single layer of SnS-type SnGeSSe with Ge and S in the upper sublayer and Sn and Se in the lower sublayer, in a form that is relaxed from a start with the two planes slid opposite ways, and the metals close together between the chalcogens, on the polar form's lattice
functional: PBEsol
remark: not checked against measurements
total energy minus that of the polar form: 34.00 meV per 4-atom cell